DFT results

rev-vdW-DF2 gives hexafluorobutadiene adsorbed on bare Ru(0001) (coverage 0.99 per nm², intact) a shortest bond from adsorbate C to surface Ru of 2.09 Å.